First-principles data

- BaCaCuZn4Ge3 in Pmm2, 1 + 1 superlattice: r²SCAN mean distance from Ba to its 16 nearest neighbours 3.414 Å